Simulation summary

[r²SCAN+rVV10] amorphous TiO2 with 4.1 OH per nm², inhibitor layer of trimethoxy(propyl)silane (bound by Si(nPr)(OMe)3 + H* → SiC5H13O2* + CH4O), 1.46 nm² cell (remark: this method missed its lab check on layers' densities and losses; one patch of a glass that a learned potential made; sensitive to the site): saturation coverage, until sites run out or further molecules gain over 0.9 eV less than the first = 2.0 molecules per nm²
[ωB97M-V//r²SCAN+rVV10] (1̄11) facet of monoclinic HfO₂ bearing 2.3 terminal and 2.3 bridging hydroxyl (OH) groups per square nanometer, inhibitor layer of (dimethylamino)trimethylsilane (bound by SiMe3(NMe2) + H* → SiC3H9* + C2H7N), cell footprint 1.31 nm² (remark: r2SCAN+rVV10 missed its lab check on layers' densities and losses): saturation coverage, until sites run out or further molecules gain over 0.5 eV less than the first = 3.1 molecules per nm²
[rev-vdW-DF2//r²SCAN+rVV10] clean TiN (100) facet, inhibitor layer of (dimethylamino)dimethyl(octyl)silane (bound by SiMe2(nOct)(NMe2) → SiC12H28N* + ½ H2), cell footprint 1.78 nm² (remark: r2SCAN+rVV10 missed its lab check on layers' densities and losses; this layer may not form): saturation coverage, until sites run out or further molecules gain over 0.5 eV less than the first = 1.1 molecules per nm²
[r²SCAN+rVV10] W(110) with a (2×1) overlayer of 0.5 ML O in threefold hollow sites, inhibitor layer of butanethiol (bound by BuSH → C4H9S* + ½ H2), cell footprint 1.70 nm² (remark: this method missed its lab check on layers' densities and losses): saturation coverage, until sites run out or further molecules gain over 1.3 eV less than the first = 5.3 molecules per nm²
[ωB97M-V//r²SCAN+rVV10] amorphous WO₃ with 4.1 × 10¹⁴ OH/cm² (model of W native oxide), inhibitor layer of trimethoxy(propyl)silane (bound by Si(nPr)(OMe)3 + H* → SiC5H13O2* + CH4O), cell footprint 1.46 nm² (remark: r2SCAN+rVV10 missed its lab check on layers' densities and losses; one patch of a glass that a learned potential made): saturation coverage, until sites run out or further molecules gain over 0.5 eV less than the first = 2.0 molecules per nm²
[rev-vdW-DF2//r²SCAN+rVV10] clean distorted cubic-phase TaN(100), inhibitor layer of pyridine (bound by pyridine → C5H4N* + ½ H2), cell footprint 1.54 nm² (remark: r2SCAN+rVV10 missed its lab check on layers' densities and losses; its electronic state is in doubt; r2SCAN+rVV10's magnetism here may be an artefact): saturation coverage, until sites run out or further molecules gain over 1.5 eV less than the first = 5.2 molecules per nm²
[r²SCAN+rVV10] ruthenium (0001) with 100% of its fcc hollows filled by adsorbed H, inhibitor layer of butanethiol (bound by BuSH → C4H9S* + ½ H2), cell footprint 1.57 nm² (remark: this method missed its lab check on layers' densities and losses; the full layer is unfavourable at 200 °C and 100 Pa; this layer may not form): saturation coverage, until sites run out or further molecules gain over 0.5 eV less than the first = 4.4 molecules per nm²